Computed values

Task: estimate the optB88-vdW//rev-vdW-DF2 result for the reaction Al(CH3)2* + WCl5* → Al(CH3)2Cl* + WCl4* on W(110) (remark: this method puts whole depositions too far uphill).
Answer: energy change of the surface reaction, each species adsorbed on its own -0.58 eV

Q: What does RPBE//rev-vdW-DF2 give for the reaction C2H4* + O* → CH2CH* + OH* on Ru(10-15) (remark: not checked against measurements)?
A: The energy change of the surface reaction, each species adsorbed on its own is 0.64 eV.

Task: estimate the optB88-vdW//rev-vdW-DF2 result for the reaction Al(C2H5)2* + ScI3* → Al(C2H5)2I* + ScI2* on the Al/Sc-terminated Al3Sc(111) surface (remark: this method puts whole depositions too far uphill; an adsorbate has partly split).
Answer: energy change of the surface reaction, each species adsorbed on its own 0.72 eV

Task: estimate the optB88-vdW//r2SCAN+rVV10 result for the reaction O-[C3H9Si]* + MoCp2H2 → O-MoH(C5H5)2* + [C3H9Si]H (MoCp2H2 = bis(cyclopentadienyl)dihydridomolybdenum) at a full inhibitor layer of (dimethylamino)trimethylsilane (bound by SiMe3(NMe2) + H* → SiC3H9* + C2H7N; 2.8 per nm²) on amorphous SiO2 with 4.1 OH per nm² (1.45 nm² cell) (remark: not checked against measurements; one patch of a glass that a learned potential made; the slab has a lower form).
Answer: ΔE, separated reactants → adsorbed products 1.07 eV and reaction energy between isolated reactants and isolated products 0.65 eV

Q: What does r2SCAN+rVV10//rev-vdW-DF2 give for loss of one F atom from adsorbed SiH2F to the surface, forming SiH2* and F*, on Si-terminated CoSi2(111) (remark: not checked against measurements)?
A: The energy change of the surface reaction, each species adsorbed on its own is 0.01 eV.

Q: What does optB88-vdW//rev-vdW-DF2 give for decomposition of adsorbed CCCHCHCCC to adsorbed CCHCHCC and adsorbed C2 on the Mo(110) surface (remark: not checked against measurements)?
A: The energy change of the surface reaction, each species adsorbed on its own is -0.60 eV.

Q: What does PBE0-D3(BJ) on r2SCAN+rVV10 geometries give for the reaction Hf-O + HBr → Hf-Br + H-O of one molecule with one Hf-O bond in amorphous-phase HfO2 (lowest found in a search over such bonds) (remark: the same calculation in r2SCAN+rVV10 missed its lab check on reaction energies; a learned potential made the glass; the search is unsure in glasses with a metal)?
A: The Δ_rE relative to the infinitely separated molecule and glass, negative if exoergic is -0.51 eV.

Q: What does rev-vdW-DF2 give for the surface reaction Ti(NH3)Cl(ads) → Ti(HCl)(NH2)(ads) on TiN(100) with N/Ti termination (remark: this method puts whole depositions too far uphill)?
A: The energy change of the surface reaction, each species adsorbed on its own is 1.62 eV.

Q: What does optB88-vdW//rev-vdW-DF2 give for the reaction CH3C(O)CHCCH* → CH3CCHCCH* + O* on Al/Ir-terminated IrAl(110) (remark: not checked against measurements)?
A: The energy change of the surface reaction, each species adsorbed on its own is 0.13 eV.

Q: What does RPBE//rev-vdW-DF2 give for the formation of Al(N(CH3)2)(Me-amd)* and N(CH3)2* from the surface-bound amidinate complex Al(N(CH3)2)2(Me-amd) on the Al/Co-terminated (110) facet of CoAl (Me-amd: N,N'-dimethylacetamidinate) (remark: this method puts whole depositions too far uphill)?
A: The energy change of the surface reaction, each species adsorbed on its own is -1.11 eV.

Q: What does rev-vdW-DF2//r2SCAN+rVV10 give for the reaction [C4H10O3P]* + Ru(tmm)(CO)3 → [C4H10O3P]Ru(tmm)(CO)2* + CO (Ru(tmm)(CO)3 = tricarbonyl(trimethylenemethane)ruthenium) at a full inhibitor layer of butylphosphonic acid (bound by BuPO3H2 → PC4H10O3* + ½ H2; 5.4 per nm²), less one molecule per cell, on Cu(111) (clean surface) (1.48 nm² cell) (remark: not checked against measurements; the reference layer relaxed to a lower form)?
A: The reaction energy between isolated reactants and isolated products is 3.41 eV.

Task: estimate the rev-vdW-DF2 result for Ir(CH2CHCHCH2)* → Ir* + CH2CHCHCH2* on the Ir(211) surface (remark: this method puts whole depositions too far uphill).
Answer: energy change of the surface reaction, each species adsorbed on its own -0.05 eV

Q: What does r2SCAN+rVV10 give for the etch step *AlF + *F → AlF2(g) (the Al is an adatom, and takes F from the terrace) on RuAl(110) bearing 9.0 F per nm² on the terrace (1.00 nm² cell) (remark: not checked against measurements; its electronic state is in doubt; r2SCAN+rVV10's magnetism here may be an artefact; the open-shell product is less sure)?
A: The ΔE_rxn including desorption of the products is 2.72 eV and the energy change on desorption of the gaseous product is 3.07 eV.

Q: What does r2SCAN+rVV10//rev-vdW-DF2 give for the decomposition of surface-bound RhH(CO)3 to surface-bound Rh(CO)3 and hydrogen adatom on Rh(111) (remark: this method puts whole depositions too far uphill; the slab's lower magnetic state isn't used)?
A: The energy change of the surface reaction, each species adsorbed on its own is -0.46 eV.

Q: What does r2SCAN+rVV10//rev-vdW-DF2 give for loss of one Cl atom from adsorbed Al(CH3O)Cl to the surface, forming Al(CH3O)* and Cl*, on Al-terminated Al3Ta(110) (remark: this method puts whole depositions too far uphill)?
A: The energy change of the surface reaction, each species adsorbed on its own is 0.93 eV.

Q: What does rev-vdW-DF2//r2SCAN+rVV10 give for the reaction GeH2(g) → GeH2* (addition to dangling bonds; the Ge atom bridges the two sites) at the two atoms of one dimer (bare Si and bare Si) on otherwise H-terminated Si(001)-(2×1) (2.36 nm² cell) (remark: not checked against measurements)?
A: The energy of the product relative to the separated reactants is -2.78 eV.